DFT (PBEsol) gives the (001) surface of β-OsP4 (18.7 Å thick film) an ionization energy of 5.18 eV.